DFT results

1. orthorhombic PbCd₂S₂Se (Cmc2₁, #36): DFT (r2SCAN) mean electron effective mass 0.67 electron masses
2. orthorhombic WVO₄ (Imm2, #44): optB86b-vdW (remark: doubtful: it includes the strain energy of another functional's geometry) formation energy -2.1 eV per atom
3. trigonal Mg₂SrO₃ (P3̄m1, #164): mBEEF hole mass (harmonic mean over directions) 0.918 m_e
4. monoclinic CoNiCu₁₀ (C2/m, #12): optB88-vdW (remark: doubtful: it includes the strain energy of another functional's geometry) formation energy 0.1 eV per atom
5. cubic HfZn₇ (Fm3̄m, #225): r²SCAN+SOC density of states within about 0.2 eV of the Fermi level 0.542 states/eV per atom
6. CoPdNi4 (P3m1), -1.2% uniaxial strain along [11-20]: DFT (r2SCAN) lowest optical phonon at the zone centre (negative if imaginary) 61.85 cm⁻¹
7. hexagonal Ti₃Cu₄Si₂ (P6̄2m, #189): r²SCAN+SOC density of states within about 0.2 eV of the Fermi level 0.432 states/eV per atom
8. Ti3Mo2Pt (P4/mmm): PBEsol+SOC density of states within about 0.2 eV of the Fermi level 1.014 states/eV per atom
9. monoclinic CsMg₂Cl₅ (C2, #5): hybrid DFT (HSE06) (remark: doubtful) hole mass (harmonic mean over directions) 4.434 m_e
10. tetragonal Cs₄GaBr₅ (I4, #79): DFT (r2SCAN) (remark: without LO-TO splitting) highest zone-center phonon frequency 143 cm⁻¹
11. KRbRuSe2Cl4 (I-4m2): MACE-MPA-0 (machine-learned potential) (remark: doubtful: it relaxed to a cell whose proportions differ from the given one's by over 8%) formation energy -0.9 eV per atom
12. tetragonal PbCd₄SeTe₄ (I4/mmm, #139): SCAN density of states within about 0.2 eV of the Fermi level 0.316 states/eV per atom
13. monoclinic SbNO (Cc, #9): hybrid DFT (HSE06) (remark: without LO-TO splitting) highest zone-center phonon frequency 928 cm⁻¹
14. hexagonal ZrAuAl (P6₃/mmc, #194), uniaxially strained by -1.5% along [112̄0]: DFT (r2SCAN) lattice constant a 4.418 Å, lattice constant c 6.565 Å, density 9.513 g/cm³, mean distance to the nearest neighbour 2.693 Å, shortest distance from Au to its first shell of neighbours 2.533 Å, longest distance from Au to its first shell of neighbours 2.554 Å
15. monoclinic InAl₃AsSb₃ (Cm, #8), P = 1 GPa: hybrid DFT (HSE06) lowest optical phonon at the zone centre (negative if imaginary) 42.08 cm⁻¹
16. hexagonal Hf₃NbC₂N₂ (P6̄m2, #187): DFT (r2SCAN) resistivity from phonons at 300 K (in the basal plane) 32.90 μΩ cm, resistivity from phonons at 300 K (along c) 32.21 μΩ cm, electron-phonon coupling constant λ 0.392, electrons' mean free path at 300 K 7.001 nm
17. trigonal In₅GaSe₃S₃ (P3m1, #156), +1.5% isotropic strain within the (0001) plane: PET-OMAD-S+D3(BJ) (machine-learned potential) lowest optical phonon at the zone centre (negative if imaginary) 20.32 cm⁻¹
18. triclinic BaCaSeS (P1, #1): hybrid DFT (HSE06) (remark: doubtful) mean electron effective mass 0.41 electron masses
19. ZnTeO4 (P2/c), at 12 GPa: hybrid DFT (HSE06) (remark: doubtful: two programs disagree under PBEsol) computed band gap 3.2 eV
20. CuPN2 (I-42d), +0.8% uniaxial strain along [001]: DSH computed smallest direct gap 4.533 eV
21. orthorhombic Nb₂ZrC₃ (Immm, #71): PET-MAD-S 1.6 (machine-learned potential) formation energy -0.8 eV per atom
22. Bi4SSe3Te2 (R3m): rVV10 hole mass (harmonic mean over directions) 0.234 m_e
23. rhombohedral Ba₂CuO₂F (R3̄m, #166), +2% equibiaxial strain in (0001), other strain components zero: r²SCAN+D3(BJ)-ATM (remark: without LO-TO splitting) highest zone-center phonon frequency 632 cm⁻¹
24. CsKPt3Se4 (Fmm2): SevenNet-l3i5 (machine-learned potential) shear modulus (Hill average) 4.39 GPa, Young's modulus (Hill average) 12.05 GPa, highest zone-centre vibration of the computed cell 262.0 cm⁻¹, energy of mixing from K2Pt3Se4 and Cs2Pt3Se4 in the Fmmm structure 0.704 meV/atom, Poisson's ratio (Hill average) 0.373, longitudinal speed of sound in a polycrystal 1.841 km/s
25. monoclinic Rb₂LaBiS₄ (P2/m, #10): DFT (PBEsol) formation energy -1.4 eV per atom
26. rhombohedral BiOF (R3̄m, #166): DFT (PBEsol) computed band gap 3.0 eV [experiment: BiOF (P4/nmm): band gap 3.4 eV]
27. trigonal RbHgInBr₆ (P312, #149): r²SCAN+D3(BJ)-ATM volume 36 Å³ per atom
28. monoclinic LaSbO₄ (C2/c, #15): DFT (r2SCAN) (remark: doubtful: it includes the strain energy of another functional's geometry) formation energy -2.5 eV per atom
29. tetragonal InAsO₄ (I4₁/amd, #141): r²SCAN+D4 (remark: doubtful: it includes the strain energy of another functional's geometry) formation energy -1.6 eV per atom [experiment: InAsO4 (phase not stated): formation enthalpy -233.8 kcal/mol (298 K)]
30. SnSi6C (Pm), -2.25% biaxial strain in the (100) plane, other dimensions held: DFT (PBEsol) (remark: doubtful) lowest optical phonon at the zone centre (negative if imaginary) 26.80 cm⁻¹
31. Pt6AuSb (Fm-3m): DFT (PBEsol) density of states within about 0.2 eV of the Fermi level 0.850 states/eV per atom
32. Cs2TlCl3 (Immm), +0.75% biaxial strain in the (001) plane: HSE06+BSE binding energy of the lowest direct exciton 1.298 eV, energy of the lowest bright exciton 3.812 eV, refractive index at 589 nm with excitons 1.924